DFT results

## a-InGaZnO4 (low density, 5.53 g/cc), 12 O atoms (those within 4 Å of the defect) at an O vacancy (charge +2; the missing O was bonded to 2 In and 1 Zn; nearest metals Zn at 2.8 Å, In at 2.9 Å, Zn at 3.2 Å, In at 3.3 Å and Ga at 3.6 Å)
DFT (r2SCAN) results
remark: not checked against measurements; a learned potential made the glass; without the cell's charged background, about 0.2 eV higher per unit of positive charge
mean O 1s binding energy shift in the initial-state approximation, relative to the same atoms without the defect: 0.13 eV